Simulation summary

Formula	Space group	Theory	Formation energy per atom [eV atom⁻¹]
C2MnMo2Ta	Pc	r2SCAN	-0.2